Computed values

[TASK] CsRbCa2As2 (P4mm): effective mass of electrons = 0.81 m₀
[mBJ] Ga2Si2O7 (C2/m): effective mass of electrons = 0.46 m₀
[optB86b-vdW] Ca3GeF2 (Cmcm): effective mass of electrons = 0.17 m₀
[r²SCAN+D3(BJ)] ordered AlP0.25As0.75 (P-4m2): effective mass of electrons = 0.31 m₀
[vdW-DF3-opt2] BiSbTe2Br2 (Pm): effective mass of electrons = 0.18 m₀
[OFR2] Cs2TaOI4Br (I4mm): effective mass of electrons = 0.85 m₀
[AM05] K2Ba2BiSb (P-4m2), 1/1 superlattice: effective mass of electrons = 0.21 m₀
[GGA-PBEsol] Zr2N2O (I4/mmm) (remark: doubtful): effective mass of electrons = 0.32 m₀